DFT results

## 4H-carborundum [P63mc], (N_{i} + Cl_{C}) complex, polytype 4H, total charge Q = 0, local symmetry Cs
RPBE at r2SCAN's lattice results
mean N–Si distance (defect N to 2 Si neighbours): 1.706 angstrom